At the r2SCAN meta-GGA level, a tetragonal SrZnNF(100) slab [P4/nmm] (film 3.7 angstroms in thickness) shows a CBM depth below vacuum of 1.87 eV.